{"formula": "ordered Cs0.25K0.25Rb0.5LiTe", "sg": "I4mm", "xc": "DD-PBE0", "computed smallest direct gap [eV]": 3.726}
{"formula": "SnIn2CdO6", "sg": "R3", "case": "+1.5% uniaxial strain parallel to [1-100]", "xc": "DFT-LDA", "computed smallest direct gap [eV]": 0.976}
{"formula": "RhIrBaO6", "sg": "P312", "case": "+1% uniaxial strain parallel to [0001]", "xc": "HSE", "remark": "doubtful", "computed smallest direct gap [eV]": 0.725}
{"formula": "Zn3Hg2MgS6", "sg": "P3m1", "case": "at 2 GPa", "xc": "HSE", "computed smallest direct gap [eV]": 1.915}